Calculated properties

compound	symmetry	functional	plasma frequency [eV]	rms Fermi velocity [×10⁵ m/s]	resistivity times mean free path [×10⁻¹⁶ Ω m²]	lowest plasma frequency [eV]	highest plasma frequency [eV]	resistivity times mean free path along best axis [×10⁻¹⁶ Ω m²]
FeScSi2Zr	#12	r2SCAN	1.60	2.00	42.0	1.47	1.69	38.6
Al2LaMg2	#139	r2SCAN	3.60	6.16	25.2	2.95	3.88	23.6